Calculated properties

At the HISS level, In₂HgCu₂Se₃S₂ (space group Cm) shows a mean atomic volume of 24.0 Å³ per atom.
At the DFT (PBEsol) level, IrMn₅ (space group C2/m) (remark: not the ground state) shows a mean atomic volume of 11.1 Å³ per atom.
According to HSE06 hybrid DFT, AlGa₃PAs₃ (space group Pmm2) has a mean atomic volume of 22.3 Å³ per atom.
According to BEEF-vdW, NiIr₂ (space group Immm) has a mean atomic volume of 13.5 Å³ per atom.